First-principles data

Within r2SCAN+rVV10, trigonal Tb2O2Se in P-3m1 is found to have a shear modulus of elasticity of 69 GPa and an elastic modulus (E) of 176 GPa.

Within r²SCAN, Ti2SnO6 in Pbcn is found to have a crystal density of 5.33 g/cm3, an energy relative to competing phases of 19 meV per atom and an atomisation energy per atom of 6.12 eV/atom.

Within r2SCAN+D4, monoclinic SbAs3Te6 in P2_1/m is found to have an atomic volume of 31.6 Å3/atom.

Within r2SCAN+rVV10, monoclinic Hf6C5 in C2/m is found to have a crystal density of 12.60 g/cm3, an energy relative to competing phases of -14 meV per atom, an atomisation energy per atom of 8.22 eV/atom and a Fermi-level density of states of 0.21 per eV per atom.

GdTb(PO4)2 in I-4m2 was studied in HSE, where its crystal density equals 5.70 g/cm3 and its energy relative to competing phases equals 1 meV per atom.

Within at 0 K, r2SCAN, monoclinic GaGe3C3N in Pm is found to have a largest linear electro-optic coefficient at constant strain of 0.60 pm/V, a maximum clamped n³r/ε (ε along the applied field) of 1.07 pm/V and a clamped (n³r)_max of 11.1 pm/V.

Within AMSET without the carriers' screening of phonons (r2SCAN's bands fitted to HSE06's, with spin-orbit coupling), orthorhombic CaSr2P2 in Cmc2_1 is found to have a relative contribution of polar optical phonons to electron scattering in the pure crystal at 600 K of 97 %, a thermoelectric power factor (PF) anisotropy ratio, best/worst axis, with electron doping optimised for the best axis (AMSET, T = 600 K) of 16.4, a peak n-type thermoelectric power factor S²σ at 600 K along the most favorable axis, from AMSET of 5.7 μW/(cm K²), a σ (AMSET, ne = 10¹⁹ cm⁻³, T = 600 K) of 22 S/cm and a μn from AMSET at 600 K and 10¹⁹ electrons/cm³ of 14 cm² V⁻¹ s⁻¹.

monoclinic In2SiO5 in C2/c was studied in PBE0, where its ε_inf equals 3.34, its wavenumber of the lowest optical phonon at the Γ point equals 79 cm⁻¹ and its highest zone-centre vibrational frequency including the LO shift equals 1032 cm⁻¹.

O-form P2O5 was studied in HSE, where its lattice thermal conductivity along the most conductive direction at 300 K from the Boltzmann transport equation with HSE06 equals 5.34 W m-1 K-1.

tetragonal InZn2AgS4 in I-4 (carriers: electrons) was studied in PBEsol, with the gap widened to HSE06's, where its electronic dielectric constant with a scissor shift to the HSE06 band gap equals 5.7 and its ε_static (Eg widened to the HSE06 value) equals 9.3.

The (120) surface of AgCu2SbS4 in Pmn21 was studied in r²SCAN, where its work function equals 5.40 eV.

Within rev-vdW-DF2, monoclinic HfSe3 in P2_1/m is found to have a crystal density of 7.36 g/cm3, an energy relative to competing phases of -23 meV per atom and a Fermi-level density of states of 0.09 per eV per atom.

PbVO3 in P4mm was studied in Boltzmann equation in the hybrid HSE06 (remark: without scattering by spins), where its lattice thermal conductivity anisotropy ratio κ_max/κ_min at 300 K (BTE, HSE06) equals 1.90, its lattice thermal conductivity along the least conductive direction at 300 K (BTE, HSE06) equals 6.82 W m-1 K-1, its average lattice thermal conductivity at 300 K from the Boltzmann transport equation (HSE06) equals 10.92 W m-1 K-1 and its directionally averaged HSE06 κL at 300 K with 50 nm grains equals 4.9 W m-1 K-1.

The (100) face of cubic AlInPd2 in Fm-3m was studied in r²SCAN, where its work function equals 4.59 eV.

cubic Ga4Sb3P in P-43m (start: r²SCAN) was studied in GW (G0W0 from r2SCAN), where its calculated energy band gap equals 0.63 eV.

Sc3Ga5O12 in Ia-3d was studied in r2SCAN, without spin-orbit coupling, over all directions, where its conduction-band effective mass equals 0.89 m0.